Calculated properties

| crystal | symmetry | system | measured | functional | remark | surface energy [J/m²] |
|---|---|---|---|---|---|---|
| SrY4Se5 (100) surface | C2/m | 11.8 Å thin film | - | r2SCAN | - | 0.95 |
| MgNi2Al (110) surface | Fm-3m | 4.1 Å thin film | - | PBEsol | - | 1.41 |
| MgAg3In3 (10-11) surface | R-3 | 12.7 Å thin film | - | PET-OMAD-S (machine-learned potential) | - | 0.79 |
| ordered Mg0.5Zn0.5S (110) surface | Pmn2_1 | 10.1 Å thin film | - | PET-OMAD-S (machine-learned potential) | - | 0.49 |
| SrAl2Te4 (101) surface | P4/nbm | 7.7 Å thin film | - | PBEsol | - | 0.52 |
| Ni2AgCuAl6 | P3m1 | (11-20) surface, 6.2 Å film | - | MACE-MPA-0 (machine-learned potential) | - | 1.16 |
| orthorhombic WP (110) surface | - | 5.6 Å thin film | - | PBEsol | - | 2.57 |
| ScAsTe (010) surface | Pnma | 9.7 Å thin film | - | WC | doubtful: it includes the strain energy of another functional's geometry | 1.06 |
| SrAuP (100) surface | Immm | 8.6 Å thin film | - | HSE06 | doubtful: it includes the strain energy of another functional's geometry | 0.88 |
| Sc5SbSe5 | C2/m | (100) surface, 17.3 Å film | - | TM | doubtful: it includes the strain energy of another functional's geometry | 1.43 |
| LaSeO3F (001) surface | P2_1/m | 6.7 Å thin film | - | r2SCAN | - | 0.47 |
| BaPd2Ge (11-20) surface | P6_3/mmc | 10.9 Å thin film | - | BLYP | doubtful: it includes the strain energy of another functional's geometry | 0.52 |
| Mg3BN3 | P4/mmm | (110) surface, 4.4 Å film | - | PET-MAD-S 1.6 (machine-learned potential) | - | 0.86 |
| Ti5In2Sn (100) surface | I4/mmm | 8.3 Å thin film | - | LDA | doubtful: it includes the strain energy of another functional's geometry | 1.69 |
| La4Zn3Ga | R-3m | (11-20) surface, 5.2 Å film | - | PET-OMat-S (machine-learned potential) | - | 0.68 |
| CoNiInSb (100) surface | P2_1 | 14.6 Å thin film | - | MACE-MPA-0 (machine-learned potential) | - | 0.51 |
| CrNi5 (110) surface | P4/mmm | 5.2 Å thin film | - | r2SCAN | doubtful: it includes the strain energy of another functional's geometry | 2.32 |
| Al (0001) surface | R-3m | 14.0 Å thin film | Al (Fm-3m): mean surface energy 1.14 J/m² (at 23-32% of melting temperature, possibly oxidized surface, void annealing) | HSE06 | doubtful: it includes the strain energy of another functional's geometry | 0.84 |
| MgAg2Cu | I4/mmm | (100) surface, 8.0 Å film | - | PBEsol | - | 1.20 |
| Mg5La2Sc (100) surface | I4/mmm | 12.5 Å thin film | - | PBEsol | doubtful: the cell's symmetry or starting geometry may have kept it from a lower structure | 0.92 |
| TiVO4 | Pmma | (001) surface, 9.4 Å film | - | HSE06 | doubtful: it includes the strain energy of another functional's geometry | 1.59 |
| PdNi6 (11-20) surface | R-3m | 6.3 Å thin film | - | r2SCAN | - | 2.18 |
| Sc2Al3Ge2 (100) surface | C2/m | 9.6 Å thin film | - | HSE06 | doubtful: it includes the strain energy of another functional's geometry | 1.26 |
| Hf2PdNi3Al2 (11-20) surface | P3m1 | 4.1 Å thin film | - | r2SCAN | - | 2.08 |
| Ca2ZnO3 (100) surface | Cmc2_1 | 11.2 Å thin film | - | HSE06 | - | 0.83 |
| HfCu2 (11-20) surface | P6/mmm | 8.4 Å thin film | - | r2SCAN+rVV10 | - | 2.43 |
| Y8IrZn2 (110) surface | C2/m | 14.5 Å thin film | - | PET-MAD-S 1.6 (machine-learned potential) | - | 1.12 |
| Hf3CSb (100) surface | Cmcm | 5.2 Å thin film | - | PBEsol | - | 2.31 |
| ScHfIrPd (110) surface | F-43m | 9.2 Å thin film | - | r2SCAN | - | 1.49 |
| NbAu2 | P6/mmm | (10-10) surface, 12.0 Å film | - | WC | doubtful: it includes the strain energy of another functional's geometry | 2.20 |
| YAlO3 (001) surface | Pnma | 7.7 Å thin film | - | r2SCAN | - | 1.69 |
| Au3Ag2 (110) surface | P4/m | 9.0 Å thin film | - | LDA | doubtful: it includes the strain energy of another functional's geometry | 1.77 |